First-principles data

KHfO(AsO4) in C2/c by r²SCAN → electrons per atom (filled shells, As 4p) 1.2, band centre from the valence band top (filled shells, As 4p) -5.25 eV, electrons per atom (filled shells, O 2p) 5.0, band centre from the valence band top (filled shells, O 2p) -2.48 eV